DFT results

InSnBi [F-43m] / LDA / D(E) averaged from about 0.2 eV below to about 0.2 eV above E_F 0.369 states/eV per atom / average Fermi velocity 7.077 10⁵ m/s / elastic constant C11 46.69 GPa / elastic constant C12 38.61 GPa / elastic constant C44 -2.03 GPa
ZrIrPtAu [Pmmm] / r2SCAN / D(E) averaged from about 0.2 eV below to about 0.2 eV above E_F 0.118 states/eV per atom
ZrZnIn2 [P4/mmm], at 1.5 GPa / LDA (VWN) / D(E) averaged from about 0.2 eV below to about 0.2 eV above E_F 0.276 states/eV per atom / average Fermi velocity 8.145 10⁵ m/s
Ta2CoRu5 [I4/mmm], at 1.5 GPa / OFR2 / D(E) averaged from about 0.2 eV below to about 0.2 eV above E_F 1.083 states/eV per atom
SrZnSi [P63/mmc] / rev-vdW-DF2 / D(E) averaged from about 0.2 eV below to about 0.2 eV above E_F 0.237 states/eV per atom
Mn2CrSn [F-43m] / LDA (VWN) / D(E) averaged from about 0.2 eV below to about 0.2 eV above E_F 1.896 states/eV per atom / average Fermi velocity 1.364 10⁵ m/s / spin polarization near the Fermi level -18.68 % / maximum spin magnetic moment on a single atom 3.120 μB
IrAu3 [I4/mmm], constrained to the IrPt3 lattice / HSE03 / D(E) averaged from about 0.2 eV below to about 0.2 eV above E_F 0.674 states/eV per atom / average Fermi velocity 3.782 10⁵ m/s
IrRhZnSn [F-43m] / r2SCAN-L / D(E) averaged from about 0.2 eV below to about 0.2 eV above E_F 0.558 states/eV per atom / average Fermi velocity 3.917 10⁵ m/s
Sn3Si6C [Imm2], external pressure of 4 GPa / LDA / D(E) averaged from about 0.2 eV below to about 0.2 eV above E_F 0.132 states/eV per atom
Ga5As2Sb3 [R-3m], on the lattice of In5As2Sb3 / MVS / D(E) averaged from about 0.2 eV below to about 0.2 eV above E_F 0.509 states/eV per atom
CaCu4As2 [R-3m], under +2.25% shear between [0001] and [1-100] / PBEsol / D(E) averaged from about 0.2 eV below to about 0.2 eV above E_F 0.221 states/eV per atom / strain energy per atom 0.653 meV atom⁻¹ / shear stress 0.584 GPa
Ti2MoSi2 [C2/m], constrained to the Ti2MoAl2 lattice / PBEsol / D(E) averaged from about 0.2 eV below to about 0.2 eV above E_F 0.997 states/eV per atom / directionally averaged bare plasma frequency 3.728 eV / product of resistivity and electron mean free path, averaged over directions 11.44 10⁻¹⁶ Ω m²
TaPdGeSi [Pmn21] / HSE12 / D(E) averaged from about 0.2 eV below to about 0.2 eV above E_F 0.343 states/eV per atom
NbPt2 [Immm], +1.5% shear strain between [100] and [001] / BLYP / D(E) averaged from about 0.2 eV below to about 0.2 eV above E_F 0.641 states/eV per atom / average Fermi velocity 5.572 10⁵ m/s / strain energy per atom 0.741 meV atom⁻¹ / shear stress 0.924 GPa
Ni6SbAs [Cmmm] / PBEsol+SOC / D(E) averaged from about 0.2 eV below to about 0.2 eV above E_F 0.865 states/eV per atom
Hf3Si2 [P4/mbm], -1% biaxial strain in the (110) plane / LAK / D(E) averaged from about 0.2 eV below to about 0.2 eV above E_F 0.575 states/eV per atom
IrIn6 [P4/mmm], external pressure of 4 GPa / PBEsol (remark: doubtful) / D(E) averaged from about 0.2 eV below to about 0.2 eV above E_F 0.435 states/eV per atom
Y3IrZn2Al3 [P-62m] / PBEsol / D(E) averaged from about 0.2 eV below to about 0.2 eV above E_F 0.938 states/eV per atom
Nb4AsP3 [Pmm2] / LDA / D(E) averaged from about 0.2 eV below to about 0.2 eV above E_F 0.147 states/eV per atom
Hf2AuC [R3m], constrained to the Nb2AuC lattice / rev-vdW-DF2 / D(E) averaged from about 0.2 eV below to about 0.2 eV above E_F 0.809 states/eV per atom / average Fermi velocity 3.193 10⁵ m/s
PtIrNi2Al4 [Pmm2] / AM05 (remark: doubtful: the k-mesh, or the interpolation on it, may be too coarse) / D(E) averaged from about 0.2 eV below to about 0.2 eV above E_F 0.339 states/eV per atom
TaIrPtNi [I-4m2] / r2SCAN+rVV10 / D(E) averaged from about 0.2 eV below to about 0.2 eV above E_F 0.672 states/eV per atom / average Fermi velocity 3.589 10⁵ m/s
BaAu2Sn2 [I4/mmm], +1.5% shear strain between [110] and [001] / MS-PBEl / D(E) averaged from about 0.2 eV below to about 0.2 eV above E_F 0.443 states/eV per atom / strain energy per atom 0.615 meV atom⁻¹ / shear stress 0.502 GPa
TiTaMoAl [F-43m] / r2SCAN (remark: doubtful: the average over energy may be far from the value at the Fermi level itself, and can even change the other way) / D(E) averaged from about 0.2 eV below to about 0.2 eV above E_F 0.281 states/eV per atom
Zr2Si (dizirconium silicide) [I4/mcm], +1.6% biaxial strain parallel to (001), zero out-of-plane strain / SCAN / D(E) averaged from about 0.2 eV below to about 0.2 eV above E_F 0.453 states/eV per atom
Ta2PtPd [Cmmm], under biaxial strain of +1% in the (001) plane / HSE06 / D(E) averaged from about 0.2 eV below to about 0.2 eV above E_F 0.485 states/eV per atom / average Fermi velocity 6.560 10⁵ m/s / half-trace of the in-plane stress tensor (compression negative) 5.149 GPa
CdSc2ZrO [P4/mmm] / PBEsol / D(E) averaged from about 0.2 eV below to about 0.2 eV above E_F 0.513 states/eV per atom / Hill-averaged shear modulus G_H 74.24 GPa / VRH-averaged elastic modulus E 184.6 GPa / elastic constant C11 208.4 GPa / elastic constant C12 71.36 GPa / elastic constant C13 67.89 GPa
AgSbSe3 [Cmcm] / MVS / D(E) averaged from about 0.2 eV below to about 0.2 eV above E_F 0.098 states/eV per atom
BaCaIrAgN [Imma], +1% biaxial strain parallel to (001), zero out-of-plane strain / BEEF-vdW / D(E) averaged from about 0.2 eV below to about 0.2 eV above E_F 0.448 states/eV per atom / strain energy per atom 2.859 meV atom⁻¹ / half-trace of the in-plane stress tensor (compression negative) 1.981 GPa
Ta2Se [P4/nmm] / HSE12s+SOC / D(E) averaged from about 0.2 eV below to about 0.2 eV above E_F 0.555 states/eV per atom
TiCuAl2 [P4/mmm] / LDA / D(E) averaged from about 0.2 eV below to about 0.2 eV above E_F 0.438 states/eV per atom / average Fermi velocity 4.723 10⁵ m/s
Rh3In4 [Cmmm] / r2SCAN / D(E) averaged from about 0.2 eV below to about 0.2 eV above E_F 0.442 states/eV per atom